According to a mean-field microkinetic model on RPBE//rev-vdW-DF2 (worse than guessing on published processes), thermal-mode ALD of MoSi₂, step 1 Mo(CO)₆, step 2 SiH₄, on the Si-terminated tetragonal MoSi₂(112) growth surface (doses: 10 Pa for 2 s then 100 Pa for 10 s, with 5 s purges) (remark: this model missed its lab check; the model has no sink for the precursor's carbon, so any that stays limits growth; saturation is unsure, as dense layers rebuild the surface; no growth of MoSi2; that may be false, as this functional puts deposition too far uphill) has a net Mo atom uptake per ALD cycle at 100 °C of 0.00 atoms/nm², a net Si atom uptake per ALD cycle at 100 °C of 0.00 atoms/nm², a net Mo atom uptake per ALD cycle at 200 °C of 0.00 atoms/nm², a net Si atom uptake per ALD cycle at 200 °C of 0.00 atoms/nm², a net Mo atom uptake per ALD cycle at 300 °C of 0.00 atoms/nm² and a net Si atom uptake per ALD cycle at 300 °C of 0.00 atoms/nm².